HfTiTe4 (P-3m1), neutral H interstitial, 24-atom cell by LDA → DOS within ~0.4 eV of EF 0.434 states/eV per atom